First-principles data

When the scandium molybdenum boride ScMoB4 (P6/mmm) is calculated with r2SCAN meta-GGA, the real part of the dielectric function at 633 nm is 1.5 and the ε_2 at 633 nm is 22.